Computed values

Q: What does PBE+U give for Li2MnF6 (P-31c) (+4.5% uniaxial strain along [0001])?
A: The net moment is 0.33 μB/atom.

Task: estimate the MACE-MPA-0+D3(BJ) (machine-learned potential) result for Al2 O6 Te1 (P-42<sub>1</sub>m).
Answer: volume 10.1 Å³/atom

Task: estimate the HSE06@PBE result for H1 Se1 Y1 (P-6m2) (ε = +2.4% along [11-20], all other strain components zero).
Answer: calculated smallest direct gap 2.699 eV

Q: What does GGA-PBE give for Ni1 Si4 Ti3 (Pmc2<sub>1</sub>) ((001) biaxial strain, ε = -0.5%)?
A: The volume is 14.3 Å³/atom.

Q: What does GGA-PBEsol give for AlIn2Ga3As6 (P31m) (+4.5% shear strain between [11-20] and [0001])?
A: The mean distance to the nearest neighbour is 2.474 Å, the shortest distance from Ga to its first shell of neighbours is 2.459 Å and the longest distance from Ga to its first shell of neighbours is 2.501 Å.

Q: What does GGA-PBEsol give for Ga1 N3 Sc1 Y1 (P3m1)?
A: The lowest optical phonon at the zone centre (negative if imaginary) is 93.54 cm⁻¹, the mean electronic relative permittivity is 9.818 and the long-wavelength refractive index (mean over directions) is 3.133.

Task: estimate the GFN1-xTB (tight binding) result for B1 InN.
Answer: elastic Debye temperature 427.6 K
Measurements on InN (P63mc) find a Debye temperature of 660 K (298 K).

Task: estimate the Stillinger-Weber (force field) result for CdHgSe2 (Pmn21).
Answer: volume 27.9 Å³/atom

Task: estimate the GGA-PBE result for C2 Cr3 Mn3 Zn2 (P-4m2) ((110) biaxial strain, ε = -0.75%).
Answer: strain normal to the (110) plane 0.705 %

Q: What does GGA-PBEsol give for Co1 Pd1 (P-6m2)?
A: The lattice constant a is 2.659 Å, the lattice constant c is 4.190 Å, the density is 10.70 g/cm³, the mean distance to the nearest neighbour is 2.597 Å and the shortest distance from Pd to another atom is 2.597 Å.

Q: What does GGA-PBEsol give for ordered Sc<sub>0.5</sub>In<sub>0.5</sub>N (R-3m) ((10-10) biaxial strain, ε = +3%)?
A: The calculated smallest direct gap is 2.001 eV.

Q: What does rev-vdW-DF2 give for orthorhombic PdS<sub>2</sub> ((001) biaxial strain, ε = -0.5%)?
A: The energy relative to the unstrained cell is 0.257 meV/atom and the mean in-plane stress, positive in tension is -0.701 GPa.

Task: estimate the GGA-PBEsol result for Fe1 Mn1 Pd6 (P4/mmm) ((001) biaxial strain, ε<sub>∥</sub> = +1.5%, ε<sub>⊥</sub> = 0).
Answer: calculated band gap 0.00 eV

Task: estimate the GFN1-xTB (tight binding) result for ordered AlP<sub>0.25</sub>As<sub>0.75</sub> (Pmm2).
Answer: volume 21.5 Å³/atom

Q: What does MACE-MPA-0+D3(BJ) (machine-learned potential) give for ordered Cd<sub>0.5</sub>Hg<sub>0.5</sub>Te (P3m1) (at 1 GPa)?
A: The lowest optical phonon at the zone centre (negative if imaginary) is 20.39 cm⁻¹.

Q: What does GGA-PBE give for h-BN (remark: doubtful)?
A: The hole mass (harmonic mean over directions) is 1.123 m_e.